DFT results

Calculations on a neutral Cu-on-Sn antisite (site 2 of 5) in AuCu5Sn5Bi [P1] (24-atom cell) with r2SCAN+SOC yield a N(E) within ~0.4 eV of E_F of 0.347 states/eV per atom.

With sX-LDA, we obtain for a neutral Ag vacancy in Ba2Mg3Ag [R-3m] (24-atom cell) a N(E) within ~0.4 eV of E_F of 0.818 states/eV per atom.

With PBEsol, we obtain for a neutral vacant Nb site (Va_{Nb}) (site 1 of 5) in ZnWNb14 [#123] (periodic cell with 32 atoms) a N(E) within ~0.4 eV of E_F of 1.078 states/eV per atom.

Calculations on Cr2WMoN4 [P3m1] with LDA yield a N(E) within ~0.4 eV of E_F of 0.598 states/eV per atom.

With r2SCAN+D3(BJ), we obtain for neutral Zr on the Nb site (Zr_{Nb}) in NbTi4ZrN6 [#156] (periodic cell with 48 atoms) (remark: doubtful: the cells may differ in a second way, such as a distortion that only some of them made, so their differences needn't come from the stated change) a N(E) within ~0.4 eV of E_F of 0.383 states/eV per atom.

With HISS, we obtain for a neutral Ge vacancy in Y2NiGe3 [P6/mmm] (24-atom cell) a N(E) within ~0.4 eV of E_F of 0.318 states/eV per atom.

With PBEsol, we obtain for a neutral vacant Mo site (Va_{Mo}) (site 3 of 5) in AlMo14W [#123] (periodic cell with 32 atoms) a N(E) within ~0.4 eV of E_F of 0.715 states/eV per atom.

With HSEsol, we obtain for Rh2Si [#62] a N(E) within ~0.4 eV of E_F of 0.491 states/eV per atom.